Simulation summary

hexagonal zirconium boride (ZrB2) (#191) (AlB2 structure, sheared on the (10-10) plane in the [-12-10] direction, all other stresses zero) was studied in PBEsol, where its true shear stress at a shear strain of 20.2% equals 41.2 GPa, its true shear stress at a shear strain of 21% equals 41.1 GPa, its true shear stress at a shear strain of 22.8% equals 39.5 GPa and its true shear stress at a shear strain of 24.5% equals 37.1 GPa.
Within RPBE, an ordered alloy with Sc substituting for 1 of 2 Al atoms in aluminium nitride (AlN) (#186) (wurtzite-type, uncharged AlScN2 cell with P3m1 symmetry, Sc ordered into full (0001) monolayers, shear plane (10-10), shear direction [-12-10], stress-free in all other components) is found to have a true shear stress at a shear strain of 21% of 7.97 GPa.
cubic elemental silicon (Si) (#227) (shear plane (111), shear direction [-1-12], remaining stresses zero) was studied in RPBE, where its true shear stress at a shear strain of 21% equals 11.4 GPa and its true shear stress at a shear strain of 22.8% equals 11.8 GPa.
Within PBEsol, cubic carbon (C) (#227) (constant hydrostatic P = −2 GPa, (111)[11-2] shear, other σij relaxed, stress and strain referenced to the state under P alone) is found to have a true shear stress at a shear strain of 21% of 78.4 GPa, a true shear stress at a shear strain of 24.5% of 84.5 GPa, a true shear stress at a shear strain of 28% of 88.8 GPa, a true shear stress at a shear strain of 31.5% of 91.8 GPa, a true shear stress at a shear strain of 33.2% of 90.8 GPa and a true shear stress at a shear strain of 34.1% of 88.1 GPa.